Calculated properties

- RuNbO4 (Cmmm), +2.4% biaxial strain in the (100) plane: MACE-MPA-0 (machine-learned potential) energy relative to the unstrained cell 16.47 meV/atom, mean in-plane stress, positive in tension 9.337 GPa
- HfOs2 (P63/mmc), +0.75% uniaxial strain along [11-20]: PBE volume 16.8 Å³ per atom
- AgInTcCl6 (No. 146): optB88-vdW density of states within about 0.2 eV of the Fermi level 0.850 states/eV per atom
- CsGeBrCl2 (No. 123), on the lattice of CsSnBrCl2: PBE hole mass (harmonic mean over directions) 0.190 m_e
- InBN2 (No. 156): GW (G0W0 from PBE) computed band gap 0.89 eV
- trigonal selenium (No. 152): PBE lowest optical phonon at the zone centre (negative if imaginary) 87.16 cm⁻¹
- Hf2Ta3C5 (No. 12), -3% uniaxial strain along [010]: PBE density of states within about 0.2 eV of the Fermi level 0.274 states/eV per atom, uniaxial stress, positive in tension -21.15 GPa
- FeCo2 (C2/m), -0.75% uniaxial strain along [001]: PBEsol net moment 1.88 μB per atom
- Fe3Ag (No. 221): PET-OMat-S (machine-learned potential) shear modulus (Hill average) 29.34 GPa, Young's modulus (Hill average) 81.73 GPa, elastic constant C11 136.0 GPa, elastic constant C12 122.4 GPa, elastic constant C44 68.62 GPa, Poisson's ratio (Hill average) 0.393
- zinc blende tin carbide (No. 216): r²SCAN bulk modulus 136 GPa
- cubic barium titanate: rSCAN energy of formation -3.37 eV per atom [measured: BaTiO3 (P4mm): formation enthalpy = -1659.8 kJ/mol, or -3.4405 eV/atom (298 K)]
- LaYGeI2, sheet, -0.75% biaxial strain in its plane: HSE06@PBE computed smallest direct gap 0.934 eV